Computed values

With r2SCAN+rVV10, we obtain for a free-standing (201) film of 3 cation layers cut from antipolar orthorhombic (Pbca) ZrO2 (indexed on a 10.1 × 5.3 × 5.1 Å cell, bare) (remark: not checked against measurements; the film left that phase as it relaxed, and what it became depends on the search) a surface excess stress per side of the slab, parallel to the 5.26 Å cell axis (negative if compressive) of -1.15 N/m, an excess in-plane normal force per unit width per face perpendicular to the 5.26 Å cell edge (positive in tension) of 5.93 N/m and an excess shear stress per face along the 5.26 Å cell edge (absolute value) of 0.50 N/m.